With r2SCAN, we obtain for In4Rh5Zn in P4/mmm a mean Bader atomic volume of rhodium of 17.6 Å^3, a mean Bader atomic volume of zinc of 11.3 Å^3 and a mean Bader atomic volume of indium of 14.6 Å^3.
Calculations on Fe6Ge3Sc2 in P-62m with r2SCAN yield a mean Bader atomic volume of scandium of 11.4 Å^3, a mean Bader atomic volume of iron of 13.3 Å^3 and a mean Bader atomic volume of germanium of 20.7 Å^3.
With r2SCAN+U, we obtain for Cr2Ti3Sn(PO4)6 in P1 a mean Bader atomic volume of chromium of 12.2 Å^3, a mean Bader atomic volume of titanium of 7.6 Å^3, a mean Bader atomic volume of tin of 9.7 Å^3, a mean Bader atomic volume of phosphorus of 2.8 Å^3 and a mean Bader atomic volume of oxygen of 15.6 Å^3.
With r2SCAN, we obtain for BaIn2Pd5 in Immm a mean Bader atomic volume of barium of 25.2 Å^3, a mean Bader atomic volume of palladium of 20.5 Å^3 and a mean Bader atomic volume of indium of 18.8 Å^3.
Calculations on IrMnPtRh in Pmmm with r2SCAN yield a mean Bader atomic volume of manganese of 9.3 Å^3, a mean Bader atomic volume of rhodium of 14.2 Å^3, a mean Bader atomic volume of iridium of 16.5 Å^3 and a mean Bader atomic volume of platinum of 16.6 Å^3.
With r2SCAN, we obtain for IrRh2V in Ama2 a mean Bader atomic volume of vanadium of 8.8 Å^3, a mean Bader atomic volume of rhodium of 14.5 Å^3 and a mean Bader atomic volume of iridium of 16.3 Å^3.
With r2SCAN+rVV10, we obtain for CaCsI6Y in P-31c a mean Bader atomic volume of cesium of 41.6 Å^3, a mean Bader atomic volume of calcium of 14.6 Å^3, a mean Bader atomic volume of yttrium of 16.0 Å^3 and a mean Bader atomic volume of iodine of 56.8 Å^3.
Calculations on AlAu3Zn2 in Cmmm with r2SCAN yield a mean Bader atomic volume of gold of 21.6 Å^3, a mean Bader atomic volume of zinc of 11.4 Å^3 and a mean Bader atomic volume of aluminum of 6.6 Å^3.
Calculations on MgTa2Co2 in P4/mbm with r2SCAN yield a mean Bader atomic volume of magnesium of 5.7 Å^3, a mean Bader atomic volume of tantalum of 17.6 Å^3 and a mean Bader atomic volume of cobalt of 17.2 Å^3.
Calculations on Ca2O4Zr in Pbam with r2SCAN yield a mean Bader atomic volume of calcium of 11.7 Å^3, a mean Bader atomic volume of zirconium of 10.2 Å^3 and a mean Bader atomic volume of oxygen of 14.8 Å^3.
Calculations on Dy2K3O6Tm in C2/m with r2SCAN yield a mean Bader atomic volume of potassium of 18.3 Å^3, a mean Bader atomic volume of dysprosium of 13.8 Å^3, a mean Bader atomic volume of thulium of 12.6 Å^3 and a mean Bader atomic volume of oxygen of 15.7 Å^3.
With r2SCAN+rVV10, we obtain for CdPb2S6U in R3 a mean Bader atomic volume of lead of 25.3 Å^3, a mean Bader atomic volume of cadmium of 16.8 Å^3, a mean Bader atomic volume of uranium of 17.4 Å^3 and a mean Bader atomic volume of sulfur of 28.1 Å^3.
Calculations on As2CoMn3 in P-4m2 with r2SCAN yield a mean Bader atomic volume of manganese of 11.8 Å^3, a mean Bader atomic volume of cobalt of 12.1 Å^3 and a mean Bader atomic volume of arsenic of 20.9 Å^3.
With r2SCAN, we obtain for BiCdNaO4 in Imma a mean Bader atomic volume of sodium of 9.6 Å^3, a mean Bader atomic volume of bismuth of 13.2 Å^3, a mean Bader atomic volume of cadmium of 15.4 Å^3 and a mean Bader atomic volume of oxygen of 16.7 Å^3.
Calculations on Si3V12W in Pmmm with r2SCAN yield a mean Bader atomic volume of vanadium of 11.3 Å^3, a mean Bader atomic volume of tungsten of 21.2 Å^3 and a mean Bader atomic volume of silicon of 17.8 Å^3.
Calculations on Ga6Ir5Ni in P2/m with r2SCAN yield a mean Bader atomic volume of nickel of 11.9 Å^3, a mean Bader atomic volume of iridium of 18.1 Å^3 and a mean Bader atomic volume of gallium of 10.2 Å^3.